ωB97M-V//r2SCAN+rVV10 gives the reaction Y(HCOO)2* + F* → Y vacancy + YF(HCOO)2(g) at a top Y atom (originally bonded to 8 F) on (010) facet of YF3 (1.66 nm^2 surface supercell) (remark: not checked against measurements) a desorption energy of the etch product of 6.48 eV.
r2SCAN gives an In atom (with a share of the trapped electrons; neighbours O at 2.22, 2.31, 2.32 and 2.45 Å; nearest metal In at 2.84 Å; 3.53 Å from the defect) at interstitial H (charge -1; as a hydroxyl; nearest metals Zn at 2.7 Å, In at 2.7 Å, In at 3.1 Å, Zn at 3.2 Å and Ga at 3.3 Å) in amorphous In-Ga-Zn-O (In:Ga:Zn = 1:4:1) (remark: not checked against measurements; a learned potential made the glass; metals trap two of the electrons, and in HSE06 such forms are almost never as stable as charge +1; without the cell's charged background, about 0.2 eV higher per unit of positive charge; with the core hole its sign may differ) an initial-state In 1s binding-energy shift (relative to its element's mean in the defect-free film) of 0.46 eV and an initial-state In 1s binding-energy shift (relative to the same atom without the defect) of 0.03 eV.
r2SCAN ΔSCF gives a Ga atom (with a share of the trapped electrons; neighbours O at 1.88, 1.89 and 2.01 Å; nearest metal In at 2.80 Å; 1.45 Å from the defect) at an O vacancy (charge 0; the missing O was bonded to 2 In, 1 Ga and 1 Zn; nearest metals Ga at 1.4 Å, In at 2.0 Å, In at 2.2 Å, Zn at 2.6 Å and Ga at 3.2 Å) in amorphous In-Ga-Zn-O (In:Ga:Zn = 3:1:1) (remark: not checked against measurements; a learned potential made the glass; it may ionize in a larger cell) a core-level Ga 2p binding-energy shift (relative to its element's mean in the defect-free film) of -0.66 eV.
RPBE//r2SCAN+rVV10 predicts that the etch step F2(g) → F (on the site's neighbour Si) + F (on the site's own Si), with the surface's Si-Si parted (the first reaction of F2 near the Si-Si back bond of (*Si)(*SiH)SiF2; once the site has reacted with 1 HF) on Si(110) with a single hydrogen atom chemisorbed on each first-layer silicon atom (supercell cross-section 1.25 nm²) (remark: not checked against measurements) has an adsorption energy before reaction (negative if bound) of 0.05 eV and a reaction energy (from the separated reactants to the product) of -6.35 eV.
r2SCAN-D4/SMD//B3LYP-D4 predicts that Ge–Ge bond cleavage in GeH(GeH3)2-GeH3 (Ge cluster model) by H2O, assisted by H3PO4, in aqueous solution (reactants plus 3 explicit H2O, etchant conc. 1 M, direct non-adduct route) (remark: this method missed its lab check; no saddle was found, so a constrained structure stands in for it) has a Gibbs energy of the first transition state relative to the separated reactants (Ge-O forms and Ge-Ge breaks, 25 °C) of 186.1 kJ/mol.
HSE06 on r2SCAN geometries predicts that an O atom (bonded to 3 In and 1 Ga; 3.29 Å from the defect) at an O vacancy holding two H (charge 0; as two H on metals; the missing O was bonded to 2 In, 1 Ga and 1 Zn; nearest metals In at 2.0 Å, In at 2.2 Å, Ga at 2.3 Å, Zn at 2.8 Å and Ga at 3.3 Å) in amorphous In-Ga-Zn-O (In:Ga:Zn = 3:1:2) (remark: such values missed their lab check; a learned potential made the glass; includes a lasting rearrangement of the glass; the sign means little, as η is near 1) has a quadrupole coupling C_Q of ¹⁷O of 3.73 MHz.
rev-vdW-DF2 predicts that BH2(ad) on an Ir(111) slab preloaded with 1.9 acac ligands per nm² (1.61 nm² cell, acac: acetylacetonate) has a net Bader charge on the adsorbate of 0.10 e, a work function change on adsorption of -0.04 eV and a highest harmonic wavenumber of the adsorbate of 1804 cm-1.
r2SCAN-D4//ωB97X-D3(BJ) gives the gas-phase protolysis Ir(hfac)(CO)2 + HI → IrI(CO)2 + Hhfac (Hhfac: hexafluoroacetylacetone (enol), hfac: hexafluoroacetylacetonate) (remark: the same calculation in ωB97M-V missed its lab check on activation energies; a far lower saddle may exist) a transition-state enthalpy at 298 K (relative to the separated reactants, singlet path, step 1 of 2) of 9.0 kJ/mol.
PBEsol predicts that the band of the O-H stretch of weakly hydrogen-bonded OH bonded to Si (the higher in wavenumber of 2 such; 3 modes per cell) at the reacting site before the step Al-O-H* + HfCl4 → Al-O-HfCl3* + HCl (earlier: AlMe3 monomer binds at O-H and loses Me as CH4, then H2O replaces the grafted group's Me with OH, releasing CH4 (twice)) on α-cristobalite SiO2(101) with 4.9 single silanols per nm² (1.6 nm² cell) (remark: not checked against measurements; rough, from few k-points) has an infrared intensity (per cell, summed over both in-plane directions) of 910 km/mol.
HSE06 gives a nearest-neighbor Nb(Zr)–Sr(Zr) pair in monoclinic ZrO2 (charge -2, spin 1/2, about C1 symmetry, nucleus: O with 1 Nb at 2.04 Å and 2 Zr at 2.08 to 2.14 Å, 2.04 Å from the atom with the most spin) an isotropic ¹⁷O hyperfine coupling a of 3.30 MHz, an axial ¹⁷O hyperfine coupling b (A∥ = a + 2b) of -3.62 MHz, a quadrupole coupling eQVzz/h of ¹⁷O of -1.69 MHz, a field-gradient asymmetry η of 0.88, a net spin on the atom (in its Voronoi cell) of 0.033 electrons and a net p spin on the atom (in its PAW sphere) of 0.005 electrons.
PBEsol predicts that Au-site Ar impurity at the 60° dislocation (b = 1/2⟨110⟩) in Au (Fm-3m) (slip vector 1/2⟨110⟩ on (111), line sense along ⟨110⟩, one defect per 8.7 Å of dislocation length) has a distance from Ar to its nearest atom (at the core) of 2.92 Å, a Löwdin charge of Ar (at the core) of 0.11 e, a distance of its best site from the core's centre of 3.8 Å and an excess Voronoi volume of its best site in the clean core of 4.7 %.
RPBE//rev-vdW-DF2 gives the elementary step Rh(CH2CHCH2)(CO)2* → Rh(CH2CHCH)(CO)2* + H* on CO-covered Rh(111) with 7.9 preadsorbed CO per nm² (cell cross-section 1.01 nm^2) (remark: the barrier may be too high, as the path starts above the reactants' lowest state; the layer rearranges into a higher form than its reference, and a lower one may exist) an energy of the transition state relative to the gas-phase reactant of 1.94 eV and an energy of the transition state less that on the clean surface, both relative to the gas of 2.36 eV.
r2SCAN predicts that the Cu(Al) defect in α-Al2O3 (R-3c) (overall spin moment 1 μB when the defect charge is +1, 2 μB when it is 0) (remark: from an extrapolated curve; such values missed their lab check) has a relaxation energy (charge +1, from the geometry of charge 0) of 0.69 eV and a Huang Rhys factor (charge +1, from the geometry of charge 0) of 8.8.
r2SCAN+rVV10//rev-vdW-DF2 gives the reaction Hf(CH3NCH2)(N(CH3)2)2(Cp)* → Hf(N(CH3)2)2(Cp)* + CH3NCH2* on Hf/N-terminated HfN(100) (remark: this method puts whole depositions too far uphill) a reaction energy (each species adsorbed separately) of -0.01 eV.
r2SCAN predicts that the Na(Al) defect in AlIr (Pm-3m) (remark: not checked against measurements; the ideal crystal is unstable in this method; may not be converged with the cell's size) has a solution energy (against bulk Na and bulk Al) of 1.90 eV.
rev-vdW-DF2 predicts that an ordered monolayer of the thiol C12H10S (R-SH → RS* + H*, R = biphenyl-4-yl, H* on a surface anion) on rutile SnO2, clean (110) surface (surface density 4.66 molecules per nm², 2 in each cell) (remark: this kind of calculation missed its lab check; sensitive to the slab's thickness; such tilts were far too large) has a mean tilt of the tails from the surface normal of 20.5 degrees.